Computed values

a 4-atom Ir cluster on α-cristobalite SiO2(101) with 2.4 OSiMe3 and 2.4 OH per nm² (lowest heaped or upright form) was studied in r²SCAN+rVV10 (remark: may include a change of the surface itself; an atom lies within the surface), where its shortest Ir-Ir internuclear distance in the cluster equals 2.45 Å, its minimum distance to surface H atoms equals 1.84 Å, its cluster charge by Bader (QTAIM) partitioning equals -0.06 e, its net Hirshfeld spin moment of the cluster equals 0.1 μB and its adhesion energy relative to the free cluster frozen in its supported geometry (positive = bound) equals 3.32 eV.
The reaction N-H* + Ru(EtCp)2 → N-Ru(EtCp)* + EtCpH (Ru(EtCp)2 = bis(ethylcyclopentadienyl)ruthenium) at a full inhibitor layer of 1,2,4-triazole (bound by triazole + NH2* → C2H2N3* + NH3; 3.4 per nm²), less one molecule per cell, on amorphous Si3N4 with 4.3 NH2 and 4.3 NH per nm² (1.16 nm² cell) was studied in r²SCAN+rVV10 (remark: one patch of a glass that a learned potential made; the slab has a lower form), where its Bader charge on the reacting N atom in the transition state equals -1.63 e, its Bader charge on the reacting H atom in the transition state equals 0.32 e, its Bader charge on the reacting Ru atom in the transition state equals 0.74 e and its Bader charge on the reacting C atom in the transition state equals -0.16 e.
a parallel bilayer of SnS2 on HfS2 in AbC CaB stacking (stacking listed bottom to top, anions in uppercase, layers strained to a common in-plane lattice constant) was studied in optB86b-vdW (remark: not checked against measurements), where its dipole potential step (upper vacuum relative to lower vacuum) equals 90.4 mV.
Within r²SCAN+rVV10, the reaction Si-CH3 + NH3 → Si-NH2 + CH4 of one molecule with one Si-CH3 bond in organosilicate glass (SiCOH) with one methyl group to three Si (modelled as Si30C10O55H30) (at one 1.83 Å bond picked as typical, with the attacked Si bonded to 3 O and 1 C, and the leaving C to 3 H and 1 Si at angles of 110°, 111° and 111° to the bond, at the transition state) (remark: the glass is a bond-switching model) is found to have an imaginary normal-mode frequency with the remainder of the glass matrix immobilized of 1286 cm⁻¹, a Si–C distance (attacked atom to leaving atom) of 2.24 Å, a distance between the attacked Si and the N of the molecule of 1.87 Å, a distance between the attacking molecule's nitrogen and the transferring hydrogen of 1.35 Å and a distance between the leaving C and the transferred H of 1.34 Å.
the oxidative attack of H2O2 on the Ga–N bond of the GaCl2(H2O)–NH2 cluster model of GaN in water (3 additional explicit water molecules, 1 M etchant, stepwise oxidation) was studied in r²SCAN-D4/SMD//B3LYP-D4 (remark: this method missed its lab check; includes the metal's uptake of water; the metal may hold too few waters), where its Gibbs free energy of the reactant complex relative to the separated reactants at 25 °C equals 12.5 kJ/mol, its relative Gibbs free energy of TS1 (Ga-O bond forming and 3 H transfers, 25 °C, separated reactants set to zero) equals 42.7 kJ/mol, its G(intermediate) − G(separated reactants) at 25 °C (bond intact, new non-aqua ligand on the metal) equals 19.0 kJ/mol, its Gibbs energy of the second transition state relative to the separated reactants (Ga-O forms, N-O forms, Ga-N breaks and O-O breaks, 25 °C) equals 117.4 kJ/mol and its ΔG(separated reactants → product complex) at 25 °C equals -81.4 kJ/mol.
Within DFT (PBEsol), the band of the antisymmetric N-H stretch of weakly hydrogen-bonded NH2 bonded to Al (one mode per cell) at the reacting site after the step N-H* + Hf(NMe2)4 → N-Hf(NMe2)3* + HNMe2 on AlN(10-10), with one NH2 on each top Al and one H on each top N (0.9 nm² cell) (remark: the product may have lower forms) is found to have an average length of the stretching bonds of 1.025 Å.
Within HSE06-D3(BJ)//r²SCAN+rVV10, the reaction Al* + 3 F* + 2 HCOOH(g) → Al vacancy + AlF(HCOO)2(g) + 2 HF(g) at a top Al atom (originally bonded to 3 O and 3 F) on α-Al2O3(0001) slab with a fluorinated surface holding 15.3 F per nm² (surface area of 1.37 nm² per cell) (remark: r2SCAN+rVV10 missed its lab check on which materials etch) is found to have an overall energy of reaction per atom etched of 4.39 eV.
The band of the Si-H stretch of SiH bonded to three Si (2 modes per cell) at the reacting site before the step H* + H* → H2(g) (at two bonded surface atoms (Si-H and Si-H)) on Si(110):H (in-plane cell area of 1.3 nm²) was studied in r²SCAN+rVV10, where its average length of the stretching bonds equals 1.495 Å and its bond-projected interatomic force constant in Cartesian coordinates equals 15.8 eV/Å².
Within r²SCAN-D4//ωB97X-D3(BJ), the gas-phase dissociative ionization e⁻ + SnH2(NH3) → SnH2⁺ (as loosely held pieces) + NH3 + 2 e⁻ (remark: not checked against measurements) is found to have a thermodynamic threshold (T = 0 K) of 8.70 eV.
InAs (F-43m) with Mg on 6.25% of the In sites (1.1×10²¹ cm⁻³) (periodic array of neutral dopants, at the undoped r2SCAN+rVV10 lattice, no spin-orbit coupling) was studied in TASK on r²SCAN geometries (remark: not checked against measurements), where its impurity scattering potential for holes (rms matrix element times cell volume) at q = 0.73 Å⁻¹ and 0.26 eV from the valence band edge equals 19 eV Å³.
Within CCSD(T)//ωB97X-D3(BJ), the gas-phase ion-pair formation e⁻ + GaMe(OH) → GaMe⁺ + OH⁻ + e⁻ (remark: not checked against measurements) is found to have a thermodynamic threshold (T = 0 K) of 9.01 eV.
the cleavage of the Ge–Si bond by aqueous F⁻ in the GeH(SiH3)2-SiH3 cluster model of SiGe (1 M etchant, +3 explicit H2O, direct reaction, no adduct formed) was studied in r²SCAN-D4/SMD//B3LYP-D4 (remark: this method missed its lab check; ωB97M-V's barriers for Ge and SiGe are far above those from measured etch rates), where its activation free energy at 25 °C (largest rise from the reactants or any earlier minimum) equals 180.3 kJ/mol and its log10(k_Eyring/s⁻¹) per bond at 25 °C with 1 mol/L etchant equals -18.8.